First-principles data

Rb2AgInCl6 double perovskite | r²SCAN+rVV10 | heat of formation -1.69 eV per atom
Mn2O(SeO3)2 (No. 5) | r²SCAN+U+rVV10 | heat of formation -1.27 eV per atom
Na3Cu2Te3 (C2/m) | r²SCAN+rVV10 | heat of formation -0.62 eV per atom
Na2PdI4 (No. 123) | r²SCAN+rVV10 | heat of formation -0.85 eV per atom
Na4UO5 (No. 87) | r²SCAN+rVV10 | heat of formation -2.55 eV per atom; vs measured: formation enthalpy = -2457 kJ/mol (298.15 K, solution calorimetry)
Ga4AsP3 (No. 121) | r2SCAN | heat of formation -0.50 eV per atom
K2CuCoO4 (I-4) | r2SCAN | heat of formation -1.28 eV per atom
GaCrWO6 (P321) | r²SCAN+U | heat of formation -2.19 eV per atom
Ca3Fe2O5Cl2 (I4/mmm) | r²SCAN+U+rVV10 | heat of formation -2.52 eV per atom
BaCeO3 (Pm-3m) | r2SCAN | heat of formation -3.38 eV per atom; vs measured: BaCeO3 (perovskite, Pnma): formation enthalpy = -1688.6 kJ/mol (powder, 298 K, solution calorimetry)
LiPdAl2 (Fm-3m) | PBE | heat of formation -0.63 eV per atom
HgCo2O4 (Pmma) | PBE | heat of formation -0.83 eV per atom
NaSi2B12O5 (No. 12) | r²SCAN+rVV10 | heat of formation -1.27 eV per atom
RbIrPb3 (P63/mmc) | r²SCAN+rVV10 | heat of formation -0.05 eV per atom
SnF3 (No. 221) | PBE | heat of formation -2.31 eV per atom
Li2Ti2NbF15 (No. 87) | r²SCAN+rVV10 | heat of formation -3.49 eV per atom
SrPtGe (Pnma) | r2SCAN | heat of formation -0.85 eV per atom
PbThF6 (No. 7) | r²SCAN+rVV10 | heat of formation -3.81 eV per atom
Li4CO4 (No. 63) | r2SCAN | heat of formation -1.87 eV per atom
Gd2PdN2 (No. 139) | r2SCAN | heat of formation -1.45 eV per atom
BaRuO4 (No. 121) | r2SCAN | heat of formation -1.76 eV per atom
Rb3KNa2P2 (No. 156) | r²SCAN+rVV10 | heat of formation -0.38 eV per atom
Li3Ni2Mn3O8 (No. 166) | r²SCAN+rVV10 | heat of formation -1.91 eV per atom
YNiO3 (Pnma) | r2SCAN | heat of formation -2.52 eV per atom